First-principles data

We ran r2SCAN+D3(BJ)-ATM+SOC on AlRh4La2Ge3 [P-4m2] and found that its electronic DOS in a window of about ±0.4 eV centered on the Fermi energy is 0.603 states/eV per atom.
When the (010) facet of ordered In0.25Al0.75As0.25Sb0.75 [Cm] (8.7 Å thick layer) is calculated with optPBE-vdW, the conduction band minimum below the vacuum level is 4.15 eV.
We ran GGA-PBEsol on neutral interstitial fluorine in RhNaRb2Br6 [P-3m1] (30-atom supercell) and found that its computed max. energy gap near E_F is 1.407 eV and its computed ε(lowest unoccupied) − ε(highest occupied) is 0.000 eV.
When the (11-20) facet of Bi2AcLi2K [P-3m1] (7.3 Å thick layer) is calculated with GGA-PBEsol, the conduction band minimum below the vacuum level is 3.03 eV.
We ran B1WC on CrHgF6 [R-3] and found that its computed ε(lowest unoccupied) − ε(highest occupied) is 2.253 eV and its maximum local spin moment is 1.906 μ_B.
We ran r2SCAN+rVV10 on Se substituting for O (site 3 of 3) in α-MoO3 [Pnma] (2.08% Se) and found that its lattice parameter along the a axis is 14.10 Å, its b-axis lattice constant is 3.718 Å, its unit-cell parameter c is 3.905 Å, its doped-site bond distance d_avg, averaged over the 2 nearest neighbours is 2.405 Å and its change in average atomic volume is 3.475 %.
We ran HSE on HfTiFe2Ir2Ga2 [P-4m2] and found that its computed band gap is 1.25 eV.
When a neutral sodium self-interstitial in ZnNaSb [P4/nmm] ((001) biaxial strain ε = -1.5%, 24-atom cell, relative to the pure elements) is calculated with TPSS (remark: doubtful: it includes the strain energy of another functional's geometry), the formation energy is 1.33 eV.
We ran HSE on InRh8Ca3 [R3m] and found that its electronic DOS in a window of about ±0.4 eV centered on the Fermi energy is 0.600 states/eV per atom.
We ran r²SCAN on ordered NbW0.5Mo1.5 [Cmmm] and found that its lattice parameter along the a axis is 4.525 Å, its b-axis lattice constant is 13.56 Å and its unit-cell parameter c is 6.396 Å.
When a substitutional mercury impurity at the indium site (site 2 of 2) in ordered In0.75Al0.25As0.5Sb0.5 [Amm2] (1/12 substitution) is calculated with MS0 (remark: doubtful: it includes the strain energy of another functional's geometry), the substitution energy E_sub is 0.76 eV.
We ran BLYP on a substitutional zirconium impurity at the hafnium site (8-fold site) in In3Hf5 [P63/mcm] (1/20 substitution) and found that its electronic DOS in a window of about ±0.4 eV centered on the Fermi energy is 0.897 states/eV per atom.
We ran GGA-PBEsol on Ag substituting for Pd (site 1 of 5) in MgVPd14 [P4/mmm] (1 in 28) (remark: doubtful) and found that its total spin magnetic moment of the cell is 1.15 μ_B.
When P substituting for Se (4-fold site) in Sr2SnSe4 [Ama2] (1 in 16) is calculated with WC, the computed max. energy gap near E_F is 1.134 eV and the computed ε(lowest unoccupied) − ε(highest occupied) is 0.162 eV.
When CuSbSF2 [Cmcm] is calculated with HSE (remark: doubtful: two programs disagree under PBEsol), the b-axis lattice constant is 12.80 Å.
We ran GGA-PBEsol on the (100) facet of SnAl2Sr3Ge [Imm2] (6.5 Å thick layer) and found that its E_surf is 0.91 J/m2.